Computed values

At the G0W0+BSE level, zinc-blende aluminium nitride (at a pressure of 6 GPa) shows a refractive index at 589 nm with excitons of 2.177. When AlN (wurtzite, P63mc) at ambient pressure is measured, the refractive index is 2.15 (300 K, infrared).